Calculated properties

| Crystal | System | Functional | Remark | IR intensity per cell summed over both in-plane directions [km/mol] |
|---|---|---|---|---|
| (101)-oriented alpha-cristobalite SiO2 with 4.9 Q3 Si-OH surface sites per nm² | band of the O-C stretch of CH2 bonded to C and O (mixed with the skeletal bend at CH2 bonded to C and O; rock of CH2 bonded to C and O; the lower in wavenumber of 2 such; one mode per cell) at the reacting site after the step O-HfCl3* + glycol → O-HfCl2(OCH2CH2OH)* + HCl (earlier: HfCl4 binds at O-H and loses Cl as HCl), 1.6 nm² cell | DFT-PBEsol | not checked against measurements; another conformer than in r2SCAN+rVV10; the product may have lower forms; rough, from few k-points | 35 |